| compound | theory | remark | result |
|---|---|---|---|
| gas-phase reaction SiCl3OC(CH3)(CHC(CH3)(O)) → CH3C(O)CHCCH2 + SiCl3OH | optB88-vdW//PBE0-D3(BJ) | the same calculation in ωB97M-V missed its lab check on main-group barriers | Eyring activation enthalpy at 298 K (single step) 276.3 kJ mol⁻¹ |
| substitution equilibrium [Mn(H₂O)₆]³⁺ + Cl⁻ ⇄ [MnCl(H₂O)₅]²⁺ + H₂O in aqueous medium | r2SCAN-D4/SMD//B3LYP-D4 with 12 explicit outer waters | the same calculation in ωB97M-V/SMD missed its lab check; the method's mean absolute error on like measurements is 1.9 log units | log K for binding at 25 °C 0.6 |